Simulation summary

Task: estimate the r2SCAN result for (111) cleavage with Mo replacing Cu atoms at the fracture plane in Cu (space group Fm$\bar{3}$m) (Mo areal density 4.52 nm⁻², i.e. 1 per 4 in-plane primitive cells, uncharged cell, interlayer spacing 2.06 Å at the cut) (remark: not checked against measurements).
Answer: ideal work of separation to form two relaxed surfaces 3.15 J/m²